First-principles data

Formula	Space group	Case	Method	Remark	ΔE_B(Be 1s) relative to Be_C (q = -2) [eV]
carbon	Fd-3m, No. 227	Be(C)-N(C) pair, charge -1, atom: Be with 3 C at 1.64 Å and 1 N at 1.65 Å, part of the defect	r2SCAN ΔSCF	such values missed their lab check, which had only other elements; one k-point can split like atoms by about 0.3 eV	1.98